When a native boron interstitial in BN (F-43m) (overall spin moment 0 μB when the defect charge is +1, 1 μB when it is 0, metastable arrangement when it is 0) is calculated with DFT-r2SCAN (remark: such values missed their lab check), the relaxation energy in charge state +1, from the equilibrium geometry of charge state 0 is 0.84 eV, the S (q = +1, from the q = 0 geometry) is 8.7, the effective mode energy in charge state +1, one-dimensional +1/0 configuration coordinate is 88 meV, the relaxation energy in charge state 0, from the equilibrium geometry of charge state +1 is 0.52 eV, the S (q = 0, from the q = +1 geometry) is 5.8 and the effective mode energy in charge state 0, one-dimensional +1/0 configuration coordinate is 76 meV.
We ran DFT-r2SCAN on Cl on C's site next to vanadium (V, which isn't a vacancy) on Si's site in 4H-SiC (P63mc) (on the hexagonal site of C and the hexagonal site of Si, net spin 2 μB at charge 0 and 3 μB at charge -1, in a metastable form at charge 0) (remark: the spin is unsure; depends on the cell's size; such values missed their lab check) and found that its relaxation energy in charge state 0, from the equilibrium geometry of charge state -1 is 0.42 eV, its S (q = 0, from the q = -1 geometry) is 7.4, its effective mode energy in charge state 0, one-dimensional 0/-1 configuration coordinate is 50 meV, its relaxation energy in charge state -1, from the equilibrium geometry of charge state 0 is 0.29 eV, its S (q = -1, from the q = 0 geometry) is 4.9 and its effective mode energy in charge state -1, one-dimensional 0/-1 configuration coordinate is 49 meV.
We ran DFT-r2SCAN on aluminum-site indium in alpha-Al<sub>2</sub>O<sub>3</sub> (R-3c) (total magnetization (μB): 0 for q = 0, 1 for q = -1) (remark: one charge is never the lowest (negative U); from an extrapolated curve; such values missed their lab check) and found that its relaxation energy in charge state -1, from the equilibrium geometry of charge state 0 is 1.38 eV and its S (q = -1, from the q = 0 geometry) is 31.
We ran HISS on hafnium-site tin adjacent to oxygen-site carbon in baddeleyite-type HfO<sub>2</sub> (O site with Hf coordination number 3 and average bond distance 2.08 Å, supercell moment 2 μB for charge 0, 1 μB for charge -1, metastable atomic arrangement for charge -1) (remark: one charge is never the lowest (negative U); the spin is unsure; such values missed their lab check) and found that its relaxation energy in charge state 0, from the equilibrium geometry of charge state -1 is 1.11 eV, its S (q = 0, from the q = -1 geometry) is 29, its effective mode energy in charge state 0, one-dimensional 0/-1 configuration coordinate is 33 meV, its relaxation energy in charge state -1, from the equilibrium geometry of charge state 0 is 1.15 eV, its S (q = -1, from the q = 0 geometry) is 29 and its effective mode energy in charge state -1, one-dimensional 0/-1 configuration coordinate is 34 meV.
We ran DFT-HSE06 on Zn on Hf's site in HfZrO4 (Pc) (net spin 1 μB at charge -1 and 0 μB at charge -2) (remark: one charge is never the lowest (negative U); such values missed their lab check) and found that its relaxation energy in charge state -1, from the equilibrium geometry of charge state -2 is 1.03 eV, its S (q = -1, from the q = -2 geometry) is 29, its effective mode energy in charge state -1, one-dimensional -1/-2 configuration coordinate is 29 meV, its relaxation energy in charge state -2, from the equilibrium geometry of charge state -1 is 1.39 eV, its S (q = -2, from the q = -1 geometry) is 36 and its effective mode energy in charge state -2, one-dimensional -1/-2 configuration coordinate is 34 meV.
When Mg on Ga's site next to a vacancy of Ga in wurtzite GaN (P63mc) (net spin 2 μB at charge 0 and 3 μB at charge -1, in a metastable form at charge 0) is calculated with HISS (remark: may be a broken-symmetry spin state; the spin is unsure; such values missed their lab check), the relaxation energy in charge state 0, from the equilibrium geometry of charge state -1 is 0.71 eV, the S (q = 0, from the q = -1 geometry) is 18, the effective mode energy in charge state 0, one-dimensional 0/-1 configuration coordinate is 36 meV, the relaxation energy in charge state -1, from the equilibrium geometry of charge state 0 is 0.64 eV, the S (q = -1, from the q = 0 geometry) is 15 and the effective mode energy in charge state -1, one-dimensional 0/-1 configuration coordinate is 36 meV.
We ran DFT-HSE06 on a native silicon interstitial adjacent to a substitutional germanium atom in diamond cubic Si (Fd-3m) (total magnetization (μB): 0 for q = +2, 1 for q = +1) (remark: one charge is never the lowest (negative U); from an extrapolated curve; such values missed their lab check) and found that its relaxation energy in charge state +1, from the equilibrium geometry of charge state +2 is 0.21 eV and its S (q = +1, from the q = +2 geometry) is 11.
We ran DFT-r2SCAN on gallium-site cobalt in beta-Ga<sub>2</sub>O<sub>3</sub> (Ga site with O coordination number 6 and average bond distance 2.00 Å, supercell moment 0 μB for charge 0, 1 μB for charge -1, metastable atomic arrangement for charge -1) (remark: the spin is unsure; a lower electronic state was found; from an extrapolated curve; such values missed their lab check) and found that its relaxation energy in charge state -1, from the equilibrium geometry of charge state 0 is 1.08 eV and its S (q = -1, from the q = 0 geometry) is 21.
When Mg on Si's site next to P on Si's site in alpha-quartz SiO2 (P3221) (net spin 1 μB at charge +2 and 0 μB at charge +1) is calculated with HISS (remark: it has rearranged away from the named sites; such values missed their lab check), the relaxation energy in charge state +2, from the equilibrium geometry of charge state +1 is 1.62 eV, the S (q = +2, from the q = +1 geometry) is 44, the effective mode energy in charge state +2, one-dimensional +2/+1 configuration coordinate is 31 meV, the relaxation energy in charge state +1, from the equilibrium geometry of charge state +2 is 1.78 eV, the S (q = +1, from the q = +2 geometry) is 44 and the effective mode energy in charge state +1, one-dimensional +2/+1 configuration coordinate is 35 meV.
We ran HISS on Ti on In's site next to a vacancy of In in bixbyite In2O3 (Ia-3) (on the In site with 6 O neighbours at a mean 2.18 Å and the In site with 6 O neighbours at a mean 2.19 Å, net spin 1 μB at charge -1 and 0 μB at charge -2, in a metastable form at charge -1) (remark: one charge is never the lowest (negative U); such values missed their lab check) and found that its relaxation energy in charge state -1, from the equilibrium geometry of charge state -2 is 1.24 eV, its S (q = -1, from the q = -2 geometry) is 38, its effective mode energy in charge state -1, one-dimensional -1/-2 configuration coordinate is 29 meV, its relaxation energy in charge state -2, from the equilibrium geometry of charge state -1 is 1.32 eV, its S (q = -2, from the q = -1 geometry) is 36 and its effective mode energy in charge state -2, one-dimensional -1/-2 configuration coordinate is 33 meV.